With RPBE ΔSCF on r2SCAN+rVV10 geometries, we obtain for a surface Ru atom (bonded to O and 9 Ru, and to I of the adsorbate; 1.1 Å below the adsorbate-free surface's top heavy atom; one of 3 alike) beside intact adsorbed HfI4 on Ru(0001), with a quarter layer of O in hcp hollows (2×2) (coverage 0.99 per nm²) (remark: its lab check passed, but had no case like this; partly dissociated, with a bond stretched by over 18%; a bond of the surface opens) a Ru 3d5/2 BE (vs. EF, one-point calibration to experiment) of 280.09 eV and a Ru 3d5/2 core-level shift with respect to the substrate line of 0.10 eV.